Simulation summary

We ran a mean-field microkinetic model on r2SCAN+rVV10//rev-vdW-DF2 (worse than guessing on published processes) on two-step thermal ALD of Ru on Ru(10-15) with a Ru(ethylbenzene)(1,3-CHD) half-cycle followed by the H2O half-cycle (doses: 10 Pa for 2 s then 100 Pa for 10 s, with 5 s purges, PhEt: ethylbenzene, chd: 1,3-cyclohexadiene) (remark: this model missed its lab check; every site acts as a step edge in the model; the precursor already loosens a ligand as it lands; the model has no sink for the precursor's carbon, so any that stays limits growth; no growth of Ru; that may be false, as this functional puts deposition too far uphill; not yet steady) and found that its net Ru growth per cycle at 200 °C is 0.039 atoms/nm².